When an O vacancy holding one H in amorphous In-Zn oxide (In:Zn = 1:5) (site average) is calculated with HSE06 (relaxed in HSE06) + transition-state theory with r2SCAN prefactors (remark: a learned potential made the glass; not checked against measurements; in r2SCAN it would probably ionise first at some sites), the log10 of the hop rate (s⁻¹) for the lowest-barrier jump of metal-bound H to form a hydroxyl, charge state +1, 100 °C is -2.9 and the log10 of the hop rate (s⁻¹) for the lowest-barrier jump of metal-bound H to form a hydroxyl, charge state +1, 250 °C is 1.7. When the insertion reaction TiI₄ + GeH₂ → Ti(GeH₂I)I₃ in the gas phase is calculated with ωB97X-D3(BJ), the entropy of the singlet transition state for step 2 of 2 relative to the separated reactants at 298 K and 1 bar is -157.6 J/(mol K) and the ZPE correction to the TS enthalpy relative to the isolated reactants (singlet surface, step 2 of 2) is 12.9 kJ/mol. When the etch step *La + *OH + HF(g) → *La-F + H2O(g) (HF turning OH into H2O; once the site has reacted with 1 HF) on hexagonal La$_2$O$_3$(0001) with no adsorbates (cell area 1.20 nm²) is calculated with r2SCAN+rVV10, the calculated HOMO–LUMO gap of the thin slab before the step, including surface states is 4.29 eV and the calculated post-step slab gap (thin slab, incl. surface states, free of gaseous products) is 4.31 eV. We ran HISS on interstitial H near the interface of amorphous SiO2 on monolayer MoS2 (0.4 Å into the monolayer MoS2 from interface 2, bonded to 1 O at charge +1, bonded to 1 S at charge -1) (remark: one site in one model; a metastable level in HSE06; the same calculation in HSE06 missed its lab check) and found that its trap energy above the valence band of 1L MoS$_2$, +1/0 transition is 2.07 eV and its trap energy above the valence band of 1L MoS$_2$, 0/-1 transition is 2.00 eV. We ran RPBE//r2SCAN+rVV10 on the reaction Zr(NMe2)3* + F* + HNMe2(g) → Zr(NMe2)4* + HF(g) at a top Zr atom (originally bonded to 6 F; already out on the surface, 6.4 Å from its lattice site) on m-ZrO$_2$($\bar{1}$11) fluorinated to 18.0 F per nm² (reconstructed surface, 1.33 nm² cell) (remark: not checked against measurements; includes a rearrangement of the surface; the surface has many rebuilt forms, and lower ones may exist; the surface is metastable, as it has a lower form) and found that its reaction energy ΔE for taking up the ligand is 2.97 eV. We ran transition-state theory on HSE06-D3(BJ)//r2SCAN+rVV10 on the reaction WF6 → WF5* + F* (dissociative adsorption) on bare Cu2O(111) (cell area 1.24 nm²) (remark: r2SCAN+rVV10 missed its lab check on barriers; other bonds change too) and found that its lg(k/s⁻¹) for passage over the barrier from the adsorbed state at 100 °C is 8.7, its lg(k/s⁻¹) for passage over the barrier from the adsorbed state at 200 °C is 9.6, its lg(k/s⁻¹) for passage over the barrier from the adsorbed state at 300 °C is 10.1 and its lg(k/s⁻¹) for passage over the barrier from the adsorbed state at 400 °C is 10.5. We ran r2SCAN ΔSCF on r2SCAN+rVV10 geometries on a Si atom (in Cl2Si; bonded to 2 Cl, and to 2 O of the surface) of the adsorbed product of the step SiCl3* → SiCl2* + Cl* (earlier: Si2Cl6 dissociates at its bond to SiCl3; SiCl3 = trichlorosilyl) on clean m-ZrO$_2$($\bar{1}$11) (adsorption density 0.75 nm⁻²) (remark: not checked against measurements; the product may have lower forms) and found that its Si 2p3/2 core-level shift (CLS) from the line of Si with bonds to 3 Cl and to Si in gas-phase Si$_2$Cl$_6$ is -1.94 eV, its initial-state Si 2p3/2 CLS vs. Si with 3 Cl and one Si as nearest neighbors in Si$_2$Cl$_6$ vapor is -1.26 eV and its core-hole screening contribution to the Si 2p3/2 binding energy shift with respect to Si bound to 3 Cl and another Si in gaseous Si$_2$Cl$_6$ is -0.68 eV. We ran HISS on interstitial H near the amorphous SiO$_2$/β-Ga$_2$O$_3$(010) interface (0.0 Å into the β-Ga2O3 from interface 2, bonded to 1 O at charge +1, bonded to 1 Ga at charge -1) (remark: one site in one model; shallow levels aren't counted) and found that its stable charge with the Fermi level at the VBM of β-Ga$_2$O$_3$ is 1 e and its stable charge with the Fermi level at the CBM of β-Ga$_2$O$_3$ is -1 e.